Calculated properties

reaction IrCp(CO)2* + O* → IrCp(CO)* + CO2* on Ir(100) / rev-vdW-DF2 (remark: the saddle is only one stage's, and another may be higher; DFT didn't follow the whole path) / dTS(Ir-C), breaking bond: 3.10 Å / length of the forming C-O bond in the transition state: 1.35 Å / imaginary frequency of the transition state (magnitude, rigid slab): 226 cm⁻¹ / net charge on the adsorbate at the saddle point (Bader partitioning): -0.66 e / ZPE correction to the forward barrier: -0.09 eV